First-principles data

r2SCAN+rVV10 run on BaTiO₃ (100) [Amm2]/YNiSb (100) [F4̄3m] junction finished: work of separation per unit area = 1.64 J/m2, minimum distance across the interface d_min = 1.80 angstrom, interface dipole (ID) = 0.25 eV
r2SCAN+rVV10 run on Pb (100) [Fm3̄m]/Sb₂S₃ (100) [Pnma] junction (remark: this method failed a lab check: work of separation) finished: work of separation per unit area = 0.38 J/m2
r2SCAN+rVV10 run on CaF₂ (110) [Fm3̄m]/Sc₂Se₃ (001) [Fddd] junction finished: work of separation per unit area = 0.80 J/m2, minimum distance across the interface d_min = 1.97 angstrom, interface dipole (ID) = -1.87 eV
r2SCAN+rVV10 run on LaSn₃ (100) [Pm3̄m]/Mo₅Si₃ (100) [I4/mcm] junction finished: work of separation per unit area = 2.92 J/m2, minimum distance across the interface d_min = 2.68 angstrom, work function difference (LaSn₃ minus Mo₅Si₃) = 0.17 eV
r2SCAN+rVV10 run on Pm-3m LaPb3(100) on I-42m Zr3GeO8(001) (remark: this method failed a lab check: work of separation) finished: work of separation per unit area = 2.06 J/m2
r2SCAN+rVV10 run on W₂C (010) [Pbcn]/IrO₂ (100) [P4₂/mnm] junction finished: work of separation per unit area = 4.84 J/m2, minimum distance across the interface d_min = 1.96 angstrom, work function difference (W₂C minus IrO₂) = -1.36 eV
r2SCAN+rVV10 run on Ti (0001)/TiSi₂ (111) (C54 structure) interface (remark: this method failed its lab check) finished: interface separation energy = 3.85 J/m2, work of adhesion (limited to the metal's work of cohesion) = 3.85 J/m2, contact angle θ = 53 deg
r2SCAN+rVV10 run on Sb₂TeSe₂ (0001) [R3m]/SmSI (0001) [R3̄m] junction finished: work of separation per unit area = 0.20 J/m2, minimum distance across the interface d_min = 3.82 angstrom